At the HSE06 hybrid DFT level, rhombohedral Li₂MgNb₄O₈ in R-3m, #166 shows a net magnetic moment of 0.0 μB/atom. At the r2SCAN+rVV10 level, Al2BiSb in R3m (temperature: 300) shows a lattice thermal conductivity in its best direction at 300 K by the Boltzmann equation in r2SCAN of 26.88 W/(m K), a mean lattice thermal conductivity with one isotope of each element at 300 K by the Boltzmann equation in r2SCAN of 24.32 W/(m K), a share of the heat-carrying phonons' scattering that is by four-phonon collisions in r2SCAN with dispersion forces at 300 K of 18 %, a free path beyond which half of the heat is carried at 300 K by the Boltzmann equation in r2SCAN of 147.4 nm, a lattice thermal conductivity along a at 300 K by the Boltzmann equation in r2SCAN of 26.88 W/(m K) and a lattice thermal conductivity along b at 300 K by the Boltzmann equation in r2SCAN of 26.88 W/(m K). At the r2SCAN meta-GGA level, tetragonal Nb₅Te₄ in I4/m, #87 shows a density of 8.11 g/cm³, an energy above competing phases of 17 meV/atom, a cohesive energy of 5.03 eV/atom and a states at Fermi level of 0.57 per eV per atom. According to rev-vdW-DF2, orthorhombic TlF in Pbcm has a density of 8.45 g/cm³ and an energy above competing phases of -206 meV/atom. In the lab, it shows a density of 8.23 g/cm³ (277 K).